We ran r2SCAN meta-GGA on CrMnZn intermetallic (Imm2) and found that its interband ε2 (0.5 eV) is 0.20, its interband ε2 (0.75 eV) is 4.2, its interband ε2 (1 eV) is 11, its interband ε2 (1.25 eV) is 18, its interband ε2 (1.5 eV) is 20 and its interband ε2 (2 eV) is 19.

We ran r2SCAN meta-GGA on lanthanum nickel germanide (La5Ni2Ge) (I4/mcm) and found that its interband ε2 (0.5 eV) is 95, its interband ε2 (0.75 eV) is 68, its interband ε2 (1 eV) is 48, its interband ε2 (1.25 eV) is 30, its interband ε2 (1.5 eV) is 21 and its interband ε2 (2 eV) is 21.

We ran r2SCAN meta-GGA on LaHfZrIr2 (I-4m2) and found that its interband ε2 (0.5 eV) is 50, its interband ε2 (0.75 eV) is 27, its interband ε2 (1 eV) is 22, its interband ε2 (1.25 eV) is 23, its interband ε2 (1.5 eV) is 23 and its interband ε2 (2 eV) is 21.

When hafnium copper antimonide (Hf6CuSb2) (P-62m) is calculated with r2SCAN meta-GGA, the interband ε2 (0.5 eV) is 26, the interband ε2 (0.75 eV) is 29, the interband ε2 (1 eV) is 26, the interband ε2 (1.25 eV) is 27, the interband ε2 (1.5 eV) is 24 and the interband ε2 (2 eV) is 18.